{"compound": "Sr2BN2Br", "space_group": "R-3m", "system": "(0001)-plane biaxial strain: -2%", "method": "DFT-PBEsol", "lowest optical phonon frequency at Γ (imaginary shown as negative) [cm^-1]": 54.02, "⟨ε_∞⟩": 3.740, "n_avg (long-wavelength limit, mean over directions)": 1.934, "birefringence Δn (n_e − n_o)": 0.099}